At the revTPSS level, BiNbO4 in P2/c shows a reciprocal of the direction-averaged inverse hole effective mass of 0.828 m₀.
According to DFT-PBEsol, LiAgC$_{2}$ in P$\bar{6}$m2 ((0001)-plane biaxial strain: +3%) has a reciprocal of the direction-averaged inverse hole effective mass of 1.375 m₀, an energy relative to the unstrained structure of 2.811 meV atom⁻¹ and a mean in-plane stress σ$_{∥}$ (positive = tensile) of 1.449 GPa.
At the DFT (r2SCAN) level, Sc2NbVO8 in I-4m2 shows a reciprocal of the direction-averaged inverse hole effective mass of 3.289 m₀.
At the r2SCAN+rVV10 level, WCl6 in R-3 (at 3 GPa) shows a reciprocal of the direction-averaged inverse hole effective mass of 0.748 m₀.
At the r2SCAN+rVV10 level, CTl$_{4}$Cl$_{6}$O in R3m shows a reciprocal of the direction-averaged inverse hole effective mass of 1.127 m₀.
According to rVV10, AlNF in C2/m has a reciprocal of the direction-averaged inverse hole effective mass of 0.504 m₀.
According to DFT-PBEsol, BSiSbN4 in R3 has a reciprocal of the direction-averaged inverse hole effective mass of 1.500 m₀.
According to r2SCAN+D3(BJ)+SOC, PtN$_{2}$ in Pa$\bar{3}$ ((001)-plane biaxial strain: +0.8%) (remark: doubtful) has a reciprocal of the direction-averaged inverse hole effective mass of 0.298 m₀.
At the GAM level, CH6BF4N3 in R3m (at 4 GPa) shows a reciprocal of the direction-averaged inverse hole effective mass of 2.990 m₀.
According to PBEsol+D3(BJ), C$_{22}$H$_{12}$S$_{2}$ in P2$_{1}$ ([010]–[100] shear strain: +4.5%) (remark: doubtful: the cells may differ in a second way, such as a distortion that only some of them made, so their differences needn't come from the stated change) has a reciprocal of the direction-averaged inverse hole effective mass of 1.572 m₀.
According to MGGAC, Na$_{2}$Ta$_{2}$Se$_{3}$S in P3m1 ((0001)-plane biaxial strain: -1%) has a reciprocal of the direction-averaged inverse hole effective mass of 0.654 m₀.
At the DFT (r2SCAN) level, Ba2CeSnO6 in Fm-3m (remark: doubtful) shows a reciprocal of the direction-averaged inverse hole effective mass of 1.596 m₀.